Within PET-OMat-S (machine-learned potential), AlZn₃La (space group I4mm) (under uniaxial strain of -0.8% in the [110] direction) is found to have a mean atomic volume of 20.1 Å³ per atom.
SnZrTi₂S₈ (space group P2/m) was studied in r2SCAN+rVV10, where its mean atomic volume equals 21.3 Å³ per atom.